With SevenNet-l3i5 (machine-learned potential), we obtain for Ba₂InO₄ (space group I4/mmm) a volume of 17.9 Å³/atom.

With GGA-PBEsol, we obtain for ScPd₇As₂ (space group I4/mmm) a formation energy of -0.60 eV/atom.

With GGA-PBEsol, we obtain for BaSrPdAg₃Ga₄ (space group I2₁2₁2₁) a density of states within about 0.4 eV of the Fermi level of 0.544 states/eV per atom and an energy of mixing from Ba2PdAg3Ga4 and Sr2PdAg3Ga4 in the P-4m2 structure of -0.132 meV/atom.

Calculations on Nb₂MoSe₆ (space group C2/m) with rVV10 yield a formation energy of -0.68 eV/atom.

Calculations on a (100)-oriented surface of YInSe₃ (space group P2₁/m) (13.9 Å thin film) with r²SCAN yield an electron affinity of 3.80 eV.

With optB88-vdW, we obtain for a sheet of PtSe2 (space group R-3m) (2 layers) an ionization energy of 5.44 eV.

Calculations on Zr on the Nb site (ZrNb) in A15 Nb₃Rh (1/24 substitution) with HSE yield a substitution energy of 0.04 eV.

Calculations on a (110)-oriented surface of VPt₄Pd₂ (space group C2/m) (3.5 Å thin film) with r²SCAN yield a density of states within about 0.2 eV of the Fermi level of 0.806 states/eV per atom.

With GGA-PBEsol, we obtain for Pt4Cu2InGa (space group I4/mmm) a volume of 14.5 Å³/atom.

With GGA-PBEsol, we obtain for a (101)-oriented surface of MoCuAl₄ (space group P4/mmm) (10.1 Å thin film) a work function of 4.42 eV.

Calculations on a (101̄0)-oriented surface of Zr₃Rh₂PdAl₃ (space group P6̄2m) (12.3 Å thin film) with MACE-MPA-0 (machine-learned potential) yield a surface energy of 1.76 J/m2.

With GGA-PBEsol, we obtain for a (112̄0)-oriented film of ZrTa₂WC₄ (approximately 8 Å thick, with Nb on the outermost Ta sites) a work function of 3.84 eV.

Calculations on the (001) surface of BaRhIn2 (space group Cmcm) (12.0 Å film) with r²SCAN yield a surface energy of 0.84 J/m2.

Calculations on the neutral H interstitial (Hᵢ) in Ir₂Ga (space group P2/m) (24-atom supercell, Ga-rich conditions) with GGA-PBEsol yield a formation energy of 0.45 eV.

Calculations on a sheet of Sr2ZnO2I2 (space group I4/mmm) (2 layers) with EV93 yield a hole mass (harmonic mean over directions) of 0.511 m_e.

Calculations on In substituting for Al (site 2 of 2) in Al4Zr2C5 (space group R-3m) (25% In) with r²SCAN yield a lattice constant a of 3.384 Å, a lattice constant c of 42.27 Å, a mean distance from the doped site to its 4 nearest neighbours of 2.272 Å and a change in volume per atom of 5.791 %.